Computed values

amorphous InGaZnO4 (cooled at 270 K/ps), O atom (neighbours Zn at 1.92 Å (which has 4 O), In at 2.07 Å (5 O), In at 2.20 Å (6 O)), defect-free, quenched sample 1, 1 eV broadening, energy scale calibrated to ZnO's measured peak; LAK with a full core hole on r2SCAN geometries (remark: not checked against measurements; a learned potential made the glass); absolute height of the 1st of 2 peaks in the oxygen K-edge absorption spectrum 1.07 Mb; maximum cross-section σ_max of O K-edge absorption peak 2 of 2 0.60 Mb